Computed values

We ran ωB97X-D3(BJ) on gaseous MoF5(hmds)⁻ (doublet, anion of: (bis(trimethylsilyl)amido)pentafluoromolybdenum) and found that its maximum Hirshfeld net spin (α − β) at any one fluorine centre is 0.05 and its Hirshfeld spin population on the bis(trimethylsilyl)amido ligand is 0.02.